Simulation summary

| compound | space group | method | result |
|---|---|---|---|
| Cr$_3$O$_8$ | Pnnm, #58 | r²SCAN+U | effective density of states for holes at T = 300 K 7.9e+19 cm^-3; energy separation to the next valence band of the same spin 0.00 eV; energy distance to the opposite-spin VBM 0.59 eV |
| langasite-type La$_3$Ga$_5$HfO$_{14}$ | - | r2SCAN | Ga 4p orbital occupancy per atom 0.8; normalized first moment of the occupied Ga 4p projected density of states about the VBM -2.87 eV; Hf 5d orbital occupancy per atom 1.7; normalized first moment of the occupied Hf 5d projected density of states about the VBM -2.66 eV; O 2p orbital occupancy per atom 4.9; normalized first moment of the occupied O 2p projected density of states about the VBM -1.66 eV |
| MgAs$_2$Te$_4$ | R$\bar{3}$m, #166 | r²SCAN+rVV10 | mean Mg Bader volume 6.7 Å3; mean As Bader volume 20.5 Å3; mean Te Bader volume 36.9 Å3 |
| Na3CrNp2S6 | C2/m | r2SCAN | density-of-states mass of conduction electrons 2.0 m₀; N$_c$ at 300 K 7e+19 cm^-3; energy distance to the next-lowest conduction band with the same spin orientation 0.04 eV; E$_{CBM}$(opposite spin) − E$_{CBM}$ 0.85 eV; hole eff. mass 2.4 m₀; valence-band density-of-states effective mass 1.7 m₀ |